Calculated properties

Task: estimate the DFT (r2SCAN) result for Li interstitial in a-CaMgSi<sub>2</sub>O<sub>6</sub> (charge +1, mean over cells) (remark: a learned potential made the glass).
Answer: atoms-in-molecules charge of Li at the migration TS 0.90 e, total magnetic moment at the transition state of migration 0 Bohr magnetons, distance from Li to its nearest atom at the transition state of migration 1.84 Å and strain energy of the glass at the transition state of migration 1.07 eV

Task: estimate the DFT (r2SCAN) result for an added Li atom in a-SiCN:H (H content 39 at.%) (charge +1, mean over cells) (remark: the glass is a bond-switching model).
Answer: atoms-in-molecules charge of Li at the migration TS 0.92 e, total magnetic moment at the transition state of migration 0 Bohr magnetons, distance from Li to its nearest atom at the transition state of migration 1.92 Å and strain energy of the glass at the transition state of migration 0.41 eV

Task: estimate the r2SCAN (VASP) result for interstitial lithium at a coherent (111) twin boundary in cubic Ge in Fd-3m (charge +1).
Answer: QTAIM charge of Li at the energetically most favorable site in the fault 0.9 e, minimum Li–Ge separation for the most stable site within the fault 2.678 Å, Q<sub>Bader</sub>(Li), far from the fault 0.9 e and shortest Li–Ge bond length far from the fault 2.541 Å

Task: estimate the DFT (r2SCAN) result for Li on Zn's site next to Mg on Zn's site in InGaZnO4 in P2/m (Ga and Zn ordered in rows, charge -1, atom: Li with 5 O at 1.95 to 2.45 Å, part of the defect).
Answer: ground-state Bader charge of Li 0.86 e